DFT results

crystal	space group	functional	remark	total energy with respect to the R3m configuration with 100% unlike-atom pairs [meV per atom]
Bi2SSeTe	P2/m	MACE-MPA-0 (machine-learned potential)	doubtful: it includes the strain energy of another functional's geometry	5.691